Calculated properties

r2SCAN predicts that Sr3Pt [R-3c] has a DOS near E$_F$ (about ±0.4 eV) of 0.661 states/eV per atom. r2SCAN predicts that a vanadium-on-W substitution (site 2 of 2) in tungsten mononitride [P6$_3$mc, no. 186] (1 in 16) has a lattice parameter a of 5.714 Å, a lattice parameter c of 5.726 Å, an avg. dopant–NN distance (6 neighbors) of 2.145 Å and a relative change in volume per atom of -0.841 %. r2SCAN gives the neutral F interstitial in LiYB$_4$H$_{16}$ [P-42m, no. 111] (44-atom cell) a net spin magnetic moment per cell of 1 Bohr magnetons and a max. atomic spin moment m$_s$ of 0.028 Bohr magnetons. LDA predicts that a (11-20) thin film of BaMgAu$_2$ (about 14 Å thick (on the ordered crystal's own axes), with Ag for the outermost Au) has a WF of 2.96 eV.